CaInSbSe (space group R3m); GGA-PBEsol; mass density: 4.199 g/cm^3; mean nearest-neighbor separation: 2.755 Å; lattice parameter a: 4.627 Å; c: 22.76 Å; mean distance between the calcium site and the 4 closest atoms: 2.882 Å
Zn₆NAsBi₂ (space group Fm-3m); MACE-MPA-0 (machine-learned potential); lowest zone-center optical phonon frequency (negative if imaginary): -73.89 cm⁻¹
Ag2Cu4Pd3Sn3 (space group P3m1); r²SCAN; density of electronic states g(E) within roughly 0.4 eV on either side of the Fermi level: 0.298 states/eV per atom
cubic CsHgCl₃ (space group Pm-3m); MACE-MPA-0 (machine-learned potential); lowest zone-center optical phonon frequency (negative if imaginary): 37.18 cm⁻¹
MnGa₂PO₈ (space group Cmmm); GGA-PBEsol (remark: without LO-TO splitting); highest-frequency Γ mode without LO–TO splitting: 818 cm⁻¹
MnRu₂In₃ (space group P4/mmm); GGA-PBEsol; lowest zone-center optical phonon frequency (negative if imaginary): 84.65 cm⁻¹
PdCrTe₄ (space group P2/m); PBEsol+SOC; calculated VBM–CBM gap: 0.0 eV
Ti3Ru2Cu (space group P-3m1); SCAN+rVV10 (remark: doubtful: it includes the strain energy of another functional's geometry); formation enthalpy: -0.6 eV/atom
InAs (space group Fm-3m), cell parameters taken from InSb; r²SCAN; density of electronic states g(E) within roughly 0.2 eV on either side of the Fermi level: 0.731 states/eV per atom; Fermi-surface average of vF: 6.960 10⁵ m/s
Ti₅VSn₂O₂ (space group Amm2), under 6 GPa pressure; GGA-PBEsol; density of electronic states g(E) within roughly 0.2 eV on either side of the Fermi level: 0.676 states/eV per atom
Ti2AgAl3 (space group P63/mmc); r²SCAN; density of electronic states g(E) within roughly 0.4 eV on either side of the Fermi level: 0.539 states/eV per atom; spin polarisation in the vicinity of the Fermi level: -32.48 %; largest local magnetic moment (spin contribution): 0.681 Bohr magnetons
CH₄ (space group I-43m), under 0.5 GPa pressure; rVV10 (remark: without LO-TO splitting); highest-frequency Γ mode without LO–TO splitting: 3072 cm⁻¹